According to DFT (LDA), CaBi2HfO6 (P-6m2) has a formation energy of -2.30 eV per atom.